Computed values

According to DFT (r2SCAN), Tc₂Mo₂C₃ [P6̄m2] has a formation energy of -0.12 eV per atom. According to hybrid DFT (HSE06), NaCu3Sn2O6 [C2/m] has a net magnetic moment of 0.00 μB per atom. At the DFT (r2SCAN) level, Pt₅₆IrCo₁₅ [C2/m] shows a net magnetic moment of 0.66 μB per atom. At the RPBE level, the (101) surface plane of NiCo₄MnMgYb₂ [Imma] (remark: on (101), next to Co, Mn and Yb) shows a barrier to splitting adsorbed N2 in RPBE of 0.77 eV and an energy of N2's fragments side by side in RPBE of -1.70 eV.